| compound | case | functional | remark | net s spin on the atom (in its PAW sphere) [electrons] | net p spin on the atom (in its PAW sphere) [electrons] | net d spin on the atom (in its PAW sphere) [electrons] |
|---|---|---|---|---|---|---|
| a-InGaZnO4 at a low density of 5.24 g/cm³ | In atom (neighbours O at 2.01, 2.05 and 2.08 Å; nearest metal In at 3.11 Å; 1.6 Å from the defect) at an O vacancy (charge +1; the missing O was bonded to 3 In and 1 Zn; nearest metals In at 1.6 Å, In at 2.0 Å, In at 2.8 Å, Zn at 2.8 Å and Zn at 3.3 Å) | LAK on r2SCAN geometries | a learned potential made the glass; this form is never the stable one in HSE06 | 0.047 | 0.071 | 0.012 |